Computed values

* mu-phase Ta6Ni7: r²SCAN density 14.02 g/cm³, cohesive energy 6.44 eV/atom, states at Fermi level 0.771 per eV per atom
* Mn-Ru-Ir-Be compound MnRuIrBe in P4mm, tetragonal: r2SCANh calculated band gap 0.00 eV
* vanadium(II) phosphate (V3(PO4)2) in Cmce, orthorhombic: r2SCAN+U shear modulus 85 GPa, Young's modulus 215 GPa
* magnesium tin antimonide (MgSn2Sb2) in R-3m, rhombohedral, (0001)-oriented surface: r2SCAN+rVV10 surface energy 0.45 J/m²
* Cs2V2Te2S in Cmmm, orthorhombic: r2SCAN+rVV10 formation energy -1.02 eV per atom
* yttrium iron copper germanide (YFeCuGe2) in P21/m, monoclinic, (0 0 1)-oriented surface: GGA-PBEsol surface energy 1.53 J/m²
* iron chromium oxide (Fe2CrO6) in R3m, rhombohedral: r2SCAN+U density 3.66 g/cm³, energy above competing phases 87 meV/atom
* lead bismuth magnesium oxide (PbBi2MgO8) in P-1, triclinic: r²SCAN volume 13.2 Å³ per atom